Calculated properties

## CdS (cadmium(II) sulfide) (R3m), (11-20)-oriented surface, 6.2 Å film
HSE06 results
mean distance to the nearest neighbour: 2.481 Å
distance between the film's outermost nuclei: 4.405 Å
shortest distance between two atoms: 2.448 Å

## MgCd3SSe3 (Cm), (010) surface, 6.4 Å film
HSE06 results
mean distance to the nearest neighbour: 2.527 Å
distance between the film's outermost nuclei: 4.675 Å
shortest distance between two atoms: 2.375 Å

## PdTeI (P42/mmc), (001) surface, 5.6 Å film
r²SCAN results
mean distance to the nearest neighbour: 2.637 Å
distance between the film's outermost nuclei: 2.995 Å
shortest distance between two atoms: 2.588 Å

## PdSrSb, film, in (11-20) orientation,, about 9 Å thick (on the ordered crystal's own axes), with As for the outermost Sb
PBEsol results
mean distance to the nearest neighbour: 2.684 Å
height between the outermost atoms: 6.640 Å
distance from a replaced site to the nearest atom of the rest of the film: 2.428 Å

## Ti4AgZn (P4/mmm), (110) surface, 8.3 Å film
r²SCAN results
mean distance to the nearest neighbour: 2.728 Å
distance between the film's outermost nuclei: 6.617 Å
shortest distance between two atoms: 2.687 Å

## Ti5In2Bi (I4/mmm), (100) surface, 4.2 Å film
r²SCAN results
mean distance to the nearest neighbour: 2.837 Å
distance between the film's outermost nuclei: 3.103 Å
shortest distance between two atoms: 2.714 Å

## AuPdCs2O4 (Amm2), (010)-oriented surface, 7.8 Å film
r²SCAN results
mean distance to the nearest neighbour: 2.211 Å
distance between the film's outermost nuclei: 5.016 Å
shortest distance between two atoms: 1.976 Å

## ordered Sr0.75Ca0.25S (P4/mmm), (110)-oriented surface, 5.9 Å film
HSE06 results
mean distance to the nearest neighbour: 2.886 Å
distance between the film's outermost nuclei: 3.031 Å
shortest distance between two atoms: 2.758 Å

## AlGa2Sr (Pnma), (001)-oriented surface, 5.7 Å film
r²SCAN results
mean distance to the nearest neighbour: 2.742 Å
distance between the film's outermost nuclei: 3.799 Å
shortest distance between two atoms: 2.570 Å

## Nb6CN2 (P-31m), (10-10) surface, 18.4 Å film
r²SCAN results
mean distance to the nearest neighbour: 2.136 Å
distance between the film's outermost nuclei: 16.94 Å
shortest distance between two atoms: 2.000 Å

## MgSrGe (Pnma), (001)-oriented surface, 12.7 Å film
HSE06 results
mean distance to the nearest neighbour: 2.885 Å
distance between the film's outermost nuclei: 11.89 Å
shortest distance between two atoms: 2.688 Å

## ilmenite-type ZnSnO3 (R-3), (0001) surface, 9.4 Å film
r²SCAN results
mean distance to the nearest neighbour: 1.978 Å
distance between the film's outermost nuclei: 7.383 Å
shortest distance between two atoms: 1.890 Å